| compound | system | functional | remark | result |
|---|---|---|---|---|
| bare (001) surface of C54-TiSi<sub>2</sub> | surface Ti atom (bonded to H and 8 Si; level with the adsorbate-free surface's top heavy atom) beside intact adsorbed SiH3(NiPr2), adsorbate coverage of 0.64 per nm² | r²SCAN ΔSCF on r²SCAN+rVV10 geometries | its lab check passed, but had no case like this; the thin slab distorts; the surface is metastable, as it has a lower form; its calibration, in a metal, may not carry over; a bond of the surface opens | core-level Ti 2p3/2 binding energy (from the Fermi level, calibrated to one measured line) 453.81 eV |
| chlorinated rutile TiO2(110), with 2.6 terminal Cl and 2.6 bridging Cl per nm² | surface Ti atom (bonded to 5 O and Cl; 2.7 Å below the adsorbate-free surface's top heavy atom) beside reacted F2 (split into 2 × F (on Ti)), adsorbate coverage of 0.87 per nm² | HSE06 ΔSCF on r²SCAN+rVV10 geometries | its lab check passed, but had no case like this; its calibration, in a metal, may not carry over; other products may be lower; less sure, as electrons probably drifted into a level that the hole pulls down; less sure for a transition metal in a compound | core-level Ti 2p3/2 binding energy (from the vacuum level of the adsorbate-free surface, calibrated to one measured line) 464.47 eV |
| bare TiN(111), ending in Ti | surface Ti atom (bonded to 3 N, and to O and Ru of the adsorbate; 0.2 Å above the adsorbate-free surface's top heavy atom) beside reacted RuO4 (split into Ru (on Ti) and 4 × O (on Ti)), adsorbate coverage of 1.08 per nm² | r²SCAN ΔSCF on r²SCAN+rVV10 geometries | its lab check passed, but had no case like this; its calibration, in a metal, may not carry over; other products may be lower | core-level Ti 2p3/2 binding energy (from the Fermi level, calibrated to one measured line) 454.66 eV |
| bare Ti(0001) slab | surface Ti atom (bonded to 9 Ti, and to O and C of the adsorbate; level with the adsorbate-free surface's top heavy atom; one of 2 alike) beside reacted HCOOH (split into CHO2 (on Ti) and H (on Ti)), adsorbate coverage of 0.84 per nm² | r²SCAN ΔSCF on r²SCAN+rVV10 geometries | its lab check passed, but had no case like this; other products may be lower | core-level Ti 2p3/2 binding energy (from the Fermi level, calibrated to one measured line) 453.76 eV; core-level Ti 2p3/2 binding-energy shift (relative to the substrate's own line) 0.04 eV; initial-state part of the Ti 2p3/2 shift (relative to the substrate's own line) 0.10 eV; final-state (screening) part of the Ti 2p3/2 shift (relative to the substrate's own line) -0.06 eV |
| TiN(001)/a-Ta<sub>2</sub>O<sub>5</sub>/TiN(001) (+5.2 O/nm²) | Ti atom (bonded to 1 O at 1.80 Å and 4 N at 1.98 to 2.28 Å; 2.3 Å from the defect's centre; in the electrode's outer plane) at an N vacancy (in the electrode's outer plane) in a stack | PBEsol ΔSCF on r²SCAN geometries | atoms' shifts narrowly missed their lab check; one small model of the interface | core-level Ti 2p3/2 binding energy (from the Fermi level, calibrated to one measured line) 456.10 eV; core-level Ti 2p binding-energy shift (relative to the mean line inside the electrode without the defect) 0.60 eV; initial-state part of the Ti 2p shift (relative to the mean line inside the electrode without the defect) 0.26 eV; final-state (screening) part of the Ti 2p shift (relative to the mean line inside the electrode without the defect) 0.34 eV |
| bare, unpassivated (001) surface of the monoclinic polymorph of HfO<sub>2</sub> | Ti atom (bonded to 4 Cl, and to O of the surface) of intact adsorbed TiCl4, adsorbate coverage of 0.95 per nm² | PBEsol ΔSCF on r²SCAN+rVV10 geometries | its lab check passed, but had no case like this; the surface is metastable, as it has a lower form; its calibration, in a metal, may not carry over; at best metastable, as a reacted form is lower; less sure, as electrons probably drifted into a level that the hole pulls down; less sure for a transition metal in a compound | core-level Ti 2p3/2 binding energy (from the vacuum level of the adsorbate-free surface, calibrated to one measured line) 463.06 eV |
| monoclinic HfO2(010) between TiN(001) electrodes | Ti atom (bonded to 5 N at 2.02 to 2.17 Å and 1 O at 2.18 Å; bonded to the added O; 4.2 Å into the electrode from the electrode's outer plane) at O on N's site (4.2 Å into the electrode from the electrode's outer plane) in a stack | r²SCAN ΔSCF | atoms' shifts narrowly missed their lab check; one small model of the interface; the stack has a lower, rebuilt form | core-level Ti 2p3/2 binding energy (from the Fermi level, calibrated to one measured line) 455.02 eV; core-level Ti 2p binding-energy shift (relative to the mean line inside the electrode without the defect) -0.07 eV |
| bare Mo(110) | Ti atom (bonded to 4 O, and to 2 Mo of the surface) of intact adsorbed Ti(OMe)4, coverage 0.89 per nm² | RPBE ΔSCF on r²SCAN+rVV10 geometries | its lab check passed, but had no case like this; its calibration, in a metal, may not carry over; less sure for a transition metal in a compound | core-level Ti 2p3/2 binding energy (from the Fermi level, calibrated to one measured line) 454.57 eV |
| GaAs (110) face with all top gallium sites singly occupied by OH and all top arsenic sites singly occupied by hydrogen | Ti atom (in Cl3Ti; bonded to 3 Cl, and to O of the surface) of the adsorbed product of the step O-H* + TiCl4 → O-TiCl3* + HCl, adsorbate coverage of 0.74 per nm² | r²SCAN ΔSCF on r²SCAN+rVV10 geometries | its lab check passed, but had no case like this; the surface is metastable, as it has a lower form; its calibration, in a metal, may not carry over; the product may have lower forms; less sure, as electrons probably drifted into a level that the hole pulls down; less sure for a transition metal in a compound | core-level Ti 2p3/2 binding energy (from the vacuum level of the adsorbate-free surface, calibrated to one measured line) 462.21 eV |
| ZrO<sub>2</sub> (monoclinic, (010) orientation) between TiN(001) electrode layers | Ti atom (bonded to 4 N at 2.04 to 2.14 Å and 1 O at 2.23 Å; 3.3 Å from the defect's centre; in the electrode's outer plane) at Al on N's site (2.4 Å into the monoclinic ZrO2(010) from the electrode's outer plane) in a stack | LAK ΔSCF on r²SCAN geometries | atoms' shifts narrowly missed their lab check; one small model of the interface; the stack has a lower, rebuilt form; includes a wider rearrangement of the stack; atoms move off their sites; the stack's own moments are left out | core-level Ti 2p3/2 binding energy (from the Fermi level, calibrated to one measured line) 454.73 eV; core-level Ti 2p binding-energy shift (relative to the mean line inside the electrode without the defect) -0.27 eV |